NiRhSi (11-21) surface (P-62m) | DFT-r2SCAN | Ead (intact CH4, r2SCAN): -0.27 eV
LiMgPd (Pbam), no spin | DFT-r2SCAN | atomic volume: 16 Å^3/atom
Tl3AlF6 (I4/m), (101) surface | r2SCAN+rVV10 | specific surface energy: 0.3 J/m2
Cs2TlYF6 (Fm-3m) | DFT-r2SCAN | mass density: 4.98 g/cm³ | energy above the lowest-energy combination of other phases: 13 meV atom⁻¹ | cohesive energy: 4.63 eV per atom